Simulation summary

r2SCAN shifted to the HSE06 gap run on rhombohedral Ag3BO3 (space group R-3c, #167) finished: refractive index at 589 nm (across c) = 2.28, refractive index at 589 nm (along c) = 2.15
r2SCAN shifted to the HSE06 gap run on monoclinic PbIr4S8 (space group C2, #5) finished: refractive index at 589 nm (at 10° from c) = 3.94, refractive index at 589 nm (along b) = 4.33, refractive index at 589 nm (nearly perpendicular to the bc plane) = 4.77
r2SCAN+rVV10 shifted to the HSE06 gap run on tetragonal CsAuCl3 perovskite (space group I4/mmm, #139) finished: refractive index at 589 nm (across c) = 1.72, refractive index at 589 nm (along c) = 2.04
r2SCAN+U shifted to the HSE06 gap run on Ti4O7 (space group P1) finished: refractive index at 589 nm (at 55° from a) = 1.44, refractive index at 589 nm (at 34° from c) = 2.17, refractive index at 589 nm (at 35° from a) = 2.28
r2SCAN+rVV10 shifted to the HSE06 gap run on triclinic C10H5ClF2N2OS (space group P-1, #2) finished: refractive index at 589 nm (at 14° from b) = 1.57, refractive index at 589 nm (at 36° from a) = 1.93, refractive index at 589 nm (at 53° from c) = 2.18
r2SCAN+rVV10 shifted to the HSE06 gap run on K2PrBiS4 (space group P2/m) finished: refractive index at 589 nm (nearly perpendicular to the ab plane) = 2.46, refractive index at 589 nm (at 3° from a) = 2.70, refractive index at 589 nm (along b) = 2.74
r2SCAN+U shifted to the HSE06 gap run on betaII-Li2MnSiO4 finished: refractive index at 589 nm (along a) = 1.70, refractive index at 589 nm (along b) = 1.68, refractive index at 589 nm (along c) = 1.70
r2SCAN+rVV10 shifted to the HSE06 gap run on monoclinic C10H12Br4N2Pb (space group C2/m, #12) finished: refractive index at 589 nm (at 50° from c) = 2.10, refractive index at 589 nm (at 38° from a) = 2.17, refractive index at 589 nm (along b) = 2.46
r2SCAN shifted to the HSE06 gap run on Ba4AlIr2O10 (space group Cmc21) finished: refractive index at 589 nm (along a) = 1.30, refractive index at 589 nm (along b) = 2.35, refractive index at 589 nm (along c) = 1.89
r2SCAN+U shifted to the HSE06 gap run on monoclinic Fe4OF7 (space group P2_1, #4) finished: refractive index at 589 nm (at 20° from c) = 1.67, refractive index at 589 nm (along b) = 1.71, refractive index at 589 nm (at 20° from a) = 1.90
r2SCAN shifted to the HSE06 gap run on Cs3Rb2PuO6 (space group C2/m) finished: refractive index at 589 nm (along a) = 1.96, refractive index at 589 nm (along b) = 1.97, refractive index at 589 nm (perpendicular to the ab plane) = 2.00
r2SCAN shifted to the HSE06 gap run on tetragonal ordered Sr0.8Ca0.2O (space group I4/m, #87) finished: refractive index at 589 nm (across c) = 1.86, refractive index at 589 nm (along c) = 1.85
r2SCAN shifted to the HSE06 gap run on orthorhombic CaSn2O5 (space group Cmcm, #63) finished: refractive index at 589 nm (along a) = 1.88, refractive index at 589 nm (along b) = 1.90, refractive index at 589 nm (along c) = 1.91
r2SCAN shifted to the HSE06 gap run on Y2S3 (space group P21/m) finished: refractive index at 589 nm (at 3° from a) = 2.62, refractive index at 589 nm (along b) = 2.64, refractive index at 589 nm (nearly perpendicular to the ab plane) = 2.65
r2SCAN+rVV10 shifted to the HSE06 gap run on orthorhombic Ba3GaS4Br (space group Pnma, #62) finished: refractive index at 589 nm (along a) = 2.23, refractive index at 589 nm (along b) = 2.26, refractive index at 589 nm (along c) = 2.21
r2SCAN shifted to the HSE06 gap run on NZP-type KHf2(PO4)3 finished: refractive index at 589 nm (across c) = 1.64, refractive index at 589 nm (along c) = 1.66